First-principles data

Calculations on In3Ga2P4As (Imm2) ((001) in-plane biaxial strain of -1.5%, no out-of-plane cell relaxation) with HSE06 yield a lowest optical phonon at the zone centre (negative if imaginary) of 52.87 cm⁻¹.

Calculations on Mg2HgO3 (I4/mmm) with r²SCAN yield a density of states within about 0.2 eV of the Fermi level of 0.042 states/eV per atom.

Calculations on MgHfIrAl (F-43m) with PBEsol yield a mean electronic relative permittivity of 18.22, a long-wavelength refractive index (mean over directions) of 4.269 and a birefringence (extraordinary less ordinary index) of 0.000.

With LDA, we obtain for GeSi7 (Pmm2) a volume of 20.0 Å³/atom.